{"compound": "ferroelectric orthorhombic (Pca2_1) Hf0.5Zr0.5O2(111) sandwiched between short-circuited Pt(111) electrodes", "system": "6 cation planes thick, ordered alloy, fcc Pt strained to fit the film, abrupt single-domain model, polarization counted from cubic fluorite, with 1/2 H added for each outermost cation at its top interface, polarized away from the top interface", "method": "LDA on r²SCAN+rVV10 geometries", "remark": "not checked against measurements; an electrode reconstructed in the reference capacitor; includes any change in the interface's reconstruction", "interface hydrogenation energy with respect to the stoichiometric interface and H2 at 0 K, with no corrections applied [eV per H added]": -0.53}
{"compound": "diamond-cubic Ge", "space_group": "Fd-3m", "system": "C on Ge's site next to S on Ge's site, at the measured lattice, charge +1, spin 1/2, about C3v symmetry, nucleus: Ge with 4 Ge at 2.44 to 2.46 Å, 3.52 Å from the atom with the most spin, mean of 3 alike", "method": "HSE06 hybrid DFT", "remark": "the isotropic part lacks core polarization", "⁷³Ge principal hyperfine coupling constant of smallest magnitude [MHz]": -11.1, "intermediate-magnitude principal value of the ⁷³Ge hyperfine tensor [MHz]": -11.4, "largest-magnitude principal value of the ⁷³Ge hyperfine tensor [MHz]": -18.4}
{"compound": "α-cristobalite SiO2(101) surface with a single-silanol density of 4.9 nm⁻²", "system": "reaction O-H* + Co(MeCp)2 → O-Co(MeCp)* + MeCpH (first ligand exchange), 1.63 nm² surface cell", "method": "RPBE//r²SCAN+rVV10", "remark": "not checked against measurements; its electronic state is in doubt", "energy of reaction between isolated reactants and isolated products [eV]": 1.13, "reaction energy from separated reactants to separated products, best site found [eV]": 1.09, "desorption energy E_des (gaseous product) [eV]": -0.35}
{"compound": "the reaction CH3CH2OH* → CH3CHOH* + H* on Mo(110) precovered with 1.7 C6H6 per nm²", "system": "1.75 nm² cell", "method": "rev-vdW-DF2", "remark": "this method missed its lab check on clean surfaces' barriers; any barrier to entering the layer is left out", "transition-state energy referenced to the vapor-phase reactant [eV]": -0.14}
{"compound": "gaseous W(vtms)(CO)4", "system": "name: tetracarbonyl(vinyltrimethylsilane)tungsten", "method": "PBE0-D3(BJ)//ωB97X-D3(BJ)", "remark": "not checked against measurements", "VIE [eV]": 7.51, "adiabatic ionization energy (rearranged cation) [eV]": 7.28, "EA (vertical) [eV]": 0.57, "adiabatic electron affinity including structural rearrangement of the anion [eV]": 1.71, "anion vertical detachment energy (after anion rearrangement) [eV]": 2.38}
{"compound": "clean Ru(0001)", "system": "band of the skeletal bend at CH bonded to two C and N (mixed with the skeletal bend at N bonded to two C and Ru; rock of CH3 bonded to C; the 3rd highest in wavenumber of 3 such; one mode per cell) at the reacting site after the step SiH3(NiPr2) → SiH3* + NiPr2*, cell area 1.0 nm²", "method": "r²SCAN+rVV10", "remark": "not checked against measurements; the product may have lower forms", "infrared intensity per cell for polarization perpendicular to the surface [km/mol]": 0.0}
{"compound": "amorphous In-Ga-O with In:Ga = 1:1", "system": "O atom (bonded to 2 In and 1 Ga; 3.29 Å from the defect) at an O vacancy with one H 2.1 Å away (charge -1; as H on metal; the missing O was bonded to 2 In and 1 Ga; the metals nearest to the vacant site are Ga at 1.6 Å, In at 2.0 Å, In at 2.2 Å, In at 3.7 Å and Ga at 3.7 Å)", "method": "r2SCAN meta-GGA", "remark": "such values missed their lab check; a learned potential made the glass; it may ionize in a larger cell; metals trap two of the electrons, and in HSE06 such forms are almost never as stable as charge +1", "nuclear quadrupole coupling constant C_Q of ¹⁷O [MHz]": 3.75, "electric field gradient asymmetry parameter": 0.75}
{"compound": "O vacancy near the interface of HfO2/SiO2 on Si(001)", "system": "0.4 Å deep in a-SiO2 beyond interface no. 3 (second interface of SiO2 with HfO2), 2 Hf and 1 Si around the site", "method": "HISS", "remark": "one site in one model; shallow levels aren't counted", "thermodynamically stable charge state across the entire band gap of Si [e]": 0.00}
{"compound": "the aqueous equilibrium [Ti(H2O)6]³⁺ + NO3⁻ ⇌ [Ti(NO3)(H2O)5]²⁺ + H2O", "system": "ligand, in any protonation state: nitrate", "method": "r²SCAN-D4/SMD//B3LYP-D4 with no outer waters", "remark": "the same calculation in ωB97M-V/SMD missed its lab check; the method's mean absolute error on like measurements is 10.1 log units", "decadic logarithm of the complexation constant at 25 °C": 8.2}
{"compound": "β-Ga2O3", "space_group": "C2/m", "system": "Rh on Ga's site, octahedral Ga site, neutral, 1e20 defects/cm³", "method": "HSE06 (partly with r²SCAN force constants) + T-matrix and Boltzmann transport", "remark": "the same calculation in r2SCAN missed its lab check; the longest shear waves are probably too slow", "mean phonon-defect scattering rate at 1 THz (force-constant perturbation only) [ns⁻¹]": 0.095}
{"compound": "a-Si:H with 10 at.% H (H12Si108 model)", "system": "reaction Si-Si + CH3OH → Si-OCH3 + H-Si of one molecule with one Si-Si bond, at one 2.43 Å bond picked for a low product, with the attacked Si bonded to 4 Si, and the leaving Si to 4 Si at angles of 62°, 91° and 119° to the bond, in the product", "method": "r²SCAN+rVV10", "remark": "a learned potential made the glass", "Bader charge on Si at the site of attack [e]": 0.54, "QTAIM charge of the leaving Si atom [e]": 0.70, "atoms-in-molecules (AIM) net charge of the molecule's oxygen [e]": -1.40, "AIM charge on the hydrogen atom being transferred [e]": -0.62}
{"compound": "AlN, layered hexagonal, buckling suppressed by constraint, cation-site dopants Mg (8.33%) and Si (8.33%)", "system": "in-plane cell vectors of the wurtzite phase's (0001) plane scaled by +2% biaxial strain, one special quasi-random Al40Mg4Si4N48 cell", "method": "DFT-LDA", "remark": "not checked against measurements", "unit-cell edge length a [Å]": 3.156, "c [Å]": 4.258}
{"compound": "O-site F dopant in low-density a-InGaZnO4 (5.53 g/cc)", "system": "O site, original bond lengths 1.81 Å (Ga), 1.92 Å (Zn), 2.13 Å (In)", "method": "DD-PBE0", "remark": "a learned potential made the glass; not checked against measurements; one site in one model", "Fermi level, counted upwards from the conduction band minimum, at which the ion takes two electrons and parts into a neutral O vacancy and a distant ion (charge +1) [eV]": -0.30}
{"compound": "hydroxylated α-Al2O3(0001) surface with 15.3 bridging OH groups per nm²", "system": "N atom (in C12H29N3Ta; bonded to 2 C and Ta; one of 2 alike) of the adsorbed product of the step O-H* + Ta(NtBu)(NEt2)3 → O-Ta(NtBu)(NEt2)2* + HNEt2, surface coverage 0.73 nm⁻²", "method": "PBEsol ΔSCF on r²SCAN+rVV10 geometries", "remark": "not checked against measurements; the product may have lower forms", "core-level N 1s binding-energy shift relative to N bonded to 2 C and Ta in gaseous Ta(NtBu)(NEt2)3 [eV]": -1.39}
{"compound": "thermal ALD of Rh on Rh(100) from Rh(acac)(cod), then HCOOH", "system": "doses: 10 Pa for 2 s then 100 Pa for 10 s, with 5 s purges, acac: acetylacetonate, cod: 1,5-cyclooctadiene", "method": "a mean-field microkinetic model on rev-vdW-DF2 (worse than guessing on published processes)", "remark": "this model missed its lab check; the model has no sink for the precursor's carbon, so any that stays limits growth; no sign that the precursor is stable; rests on which adsorbates are assumed to crowd each other; the precursor may go on decomposing, so the real window may end far lower; the film may be impure", "ALD process window, max. temperature (50–400 °C scanned) [°C]": 400}
{"compound": "amorphous In-Ga-Zn-O (In:Ga:Zn = 5:1:6)", "system": "Zn atom (bonded to 4 O; 3.75 Å from the defect) at an O vacancy with one H 3.2 Å away (charge -1; as H on metal; the missing O was bonded to 1 In, 1 Ga and 1 Zn; the metals nearest to the vacant site are In at 1.7 Å, In at 2.0 Å, In at 2.3 Å, Zn at 2.3 Å and Zn at 3.7 Å)", "method": "r2SCAN meta-GGA", "remark": "such values missed their lab check; a learned potential made the glass; the structure isn't a minimum in HSE06; metals trap two of the electrons, and in HSE06 such forms are almost never as stable as charge +1", "C_Q(⁶⁷Zn) [MHz]": -14.7, "electric field gradient asymmetry parameter": 0.45}
{"compound": "tungsten monocarbide (WC)", "space_group": "P-6m2, no. 187", "system": "bromine hopping between interstitial positions, at the rate-limiting saddle point for three-dimensional migration, Br adjacent to 3 C and 4 W, while at equilibrium Br replaces one C and pushes it off its site", "method": "r2SCAN meta-GGA", "shortest Br-C interatomic distance [Å]": 2.09, "shortest Br-W interatomic distance [Å]": 2.17, "shortest distance from Br to any W site of the undistorted host lattice [Å]": 1.69}
{"compound": "the first transition state in the aqueous cleavage of the Si-N bond of Si(OH)3-NHSi(NH2)3 (a cluster model of silicon nitride) by HF2⁻", "system": "3 further explicit waters, etchant at 1 mol/L, associative path; at this point: Si-F forms", "method": "B3LYP-D4/C-PCM", "interatomic distance r(Si-N) for the bond to the departing group [Å]": 1.825, "abs(ν_imag) [cm⁻¹]": 191, "interatomic distance r(Si-F) for the developing bond [Å]": 2.300, "entering group–reaction centre–leaving group angle [deg]": 79}
{"compound": "LiNbO3-type lithium metatantalate", "system": "Fe_Li center", "method": "r²SCAN with HSE06 band edges", "remark": "this method missed its lab check on levels", "zero-phonon energy for hole capture at a centre of charge +1 [eV]": 3.31, "Franck-Condon shift dFC for capture of a hole by a center of charge +1 [eV]": 0.94, "average phonon energy for hole capture in charge state +1 [meV]": 69, "HR factor S, lower limit (h⁺ capture, charge state +1)": 13.6, "classical activation barrier to radiationless hole capture at a centre of charge +1 [eV]": 1.50, "PL band width W(300 K) for hole capture by the +1 state [eV]": 0.64}
{"compound": "the aqueous cleavage of the Ti-O bond of Ti(OH)3-OTi(OH)3 (a cluster model of TiO2) by acid hydrolysis with H3O⁺", "system": "2 further explicit waters, etchant at 1 mol/L, hydrolysis", "method": "LC-ωPBE-D3(BJ)/SMD//B3LYP-D4", "remark": "this method missed its lab check; the metal has fewer neighbors than in many solids, so may react far more easily than its film; the metal may hold too few waters; ωB97M-V's barriers on metals are below measured ones; forms with a further bridge, which can be much lower, were left out", "largest free energy barrier at 25 °C measured from the reactants or any preceding minimum [kJ/mol]": 34.2, "per-bond log10 TST rate (rate in s⁻¹) for 1 M etchant at T = 25 °C": 6.8}
{"compound": "SF6 adsorbed on aminated monoclinic HfO2(001), with 3.8 bridging NH2 and 3.8 bridging OH per nm²", "system": "coverage 0.95 per nm², intact", "method": "rev-vdW-DF2//r²SCAN+rVV10", "remark": "not checked against measurements; the surface is metastable, as it has a lower form", "electronic adsorption energy ΔE_ads, exothermic negative [eV]": -0.22}
{"compound": "TaN", "space_group": "P-6m2", "system": "Br trapped at a vacancy of Ta, Br next to 6 N and 7 Ta, including the vacancy's formation, Br taken from HBr with release of H2, removed Ta referred to the pure element", "method": "RPBE on rescaled r²SCAN geometries", "remark": "not checked against measurements", "heat of solution without zero-point correction [eV]": 8.15, "solution energy including r2SCAN zero-point energy [eV]": 8.17}
{"compound": "boron nitride (BN)", "space_group": "F-43m, no. 216", "system": "Li_B center, Δμi = 0 for all elements, relative to the elemental phases", "method": "r²SCAN with HSE06 band edges", "remark": "not checked against measurements", "energy of defect formation with the Fermi level at the gap centre [eV]": 4.42, "preferred defect charge q with the electron chemical potential at mid-gap [e]": -2}
{"compound": "HF2⁻-induced Si–Si cleavage of Si(SiH3)F2-SiH3 in water (cluster model for Si)", "system": "1 M etchant, 2 more waters treated explicitly, associative channel", "method": "PBE0-D3(BJ)/SMD//B3LYP-D4", "remark": "this method missed its lab check; the change with temperature is unreliable", "per-bond log10 TST rate (rate in s⁻¹) for 1 M etchant at T = 80 °C": 1.9}